Computed values

## HfOsSi [No. 189]
DFT-PBEsol results
mean atomic volume: 15.4 Å3/atom